Simulation summary

Formula & Symmetry & Case & Method & Remark & Result \\
\hline
zincite (zinc oxide) & - & defect pair of a Sn-for-Zn substitution and an Ag-for-Zn substitution, in its lowest form at each charge & DD-r²SCAN & not checked against measurements & lowest principal value of the force dipole tensor at defect charge q = +2, Fermi level at the top of the valence band (positive when it dilates the crystal) 14.6 eV; intermediate principal value of the elastic dipole tensor (positive = expansive) for charge state +2, Fermi level at the VBM 18.3 eV; largest eigenvalue of the defect force-dipole tensor at charge +2, with the Fermi level at the valence band edge (positive when the defect expands the lattice) 24.0 eV \\
diamond cubic silicon & Fd-3m & defect pair of the F interstitial and a substitutional Bi atom, in its lowest form at each charge & r²SCAN & - & lowest eigenvalue of the elastic dipole tensor in charge state 0 (positive for lattice expansion) 14.1 eV; intermediate eigenvalue of the elastic dipole tensor in charge state 0 (positive for lattice expansion) 14.1 eV; maximum eigenvalue of the elastic dipole tensor P$_{ij}$ for q = 0 (positive = expansive) 14.4 eV \\
alpha-alumina & R-3c & defect pair of a Zr-for-Al substitution and a Cl-for-O substitution, in its lowest form at each charge & r²SCAN & the supercell may bias an open shell's anisotropy; not checked against measurements & lowest principal value of the force dipole tensor at defect charge q = +1, Fermi level at the top of the valence band (positive when it dilates the crystal) 28.2 eV; intermediate principal value of the elastic dipole tensor (positive = expansive) for charge state +1, Fermi level at the VBM 37.0 eV; largest eigenvalue of the defect force-dipole tensor at charge +1, with the Fermi level at the valence band edge (positive when the defect expands the lattice) 43.0 eV \\
bixbyite indium oxide & - & defect pair of the O self-interstitial and a Ga-for-In substitution, in its lowest form at each charge & r²SCAN & not checked against measurements & lowest principal value of the force dipole tensor at defect charge q = +2, Fermi level at the top of the valence band (positive when it dilates the crystal) 2.3 eV; intermediate principal value of the elastic dipole tensor (positive = expansive) for charge state +2, Fermi level at the VBM 4.5 eV; largest eigenvalue of the defect force-dipole tensor at charge +2, with the Fermi level at the valence band edge (positive when the defect expands the lattice) 13.9 eV \\